DFT results

1. CoNiO4, sheet, +1% uniaxial strain along a shortest lattice vector: DFT (PBEsol) electron work function 7.61 eV
2. SnSTe, sheet, on the lattice of MoSTe: hybrid DFT (HSE06) (remark: doubtful: this k-mesh is coarse for a metal) electron work function 6.50 eV
3. TiBr3, ultrathin sheet, constrained to the TiCl3 lattice: DFT (PBEsol) electron work function 4.79 eV
4. NbMoSe4, ultrathin sheet, +0.75% equibiaxial in-plane strain: DFT (PBE) electron work function 5.50 eV
5. VSe2, ultrathin sheet, uniaxial ε = -1% along the shortest lattice translation: optB88-vdW (remark: not the ground state) electron work function 5.20 eV
6. SbVSe4, ultrathin sheet, in-plane uniaxial ε = -1.6%, ⊥ shortest lattice translation: DFT (PBE) electron work function 5.30 eV
7. PdTa2S3Se3, ultrathin sheet, in-plane uniaxial ε = +2.4%, ⊥ shortest lattice translation: DFT (PBEsol) (remark: doubtful) electron work function 5.48 eV
8. Ta3SnS8, ultrathin sheet, constrained to the Ti3SnS8 lattice: DFT (PBEsol) electron work function 5.16 eV
9. HfSTe, ultrathin sheet: DFT (PBE) (remark: doubtful) electron work function 4.58 eV
10. NiSe, ultrathin sheet, +2% equibiaxial in-plane strain: PBE+SOC electron work function 4.51 eV
11. Cu2Sb2Se5, ultrathin sheet, +1% equibiaxial in-plane strain: vdW-DF-cx electron work function 5.07 eV
12. Nb2SeTe3, ultrathin sheet, uniaxial ε = +1.6% along the shortest lattice translation: DFT (r2SCAN) electron work function 5.29 eV
13. TiSe2, sheet: DFT (PBE) electron work function 5.36 eV
14. PbSnSe3, sheet, +1.2% uniaxial strain in its plane, at right angles to a shortest lattice vector: DFT (PBE) (remark: doubtful) electron work function 5.70 eV
15. V2FeO6, ultrathin sheet: vdW-DF-cx electron work function 6.66 eV
16. Cd2AsBr, sheet: DFT-LDA electron work function 4.52 eV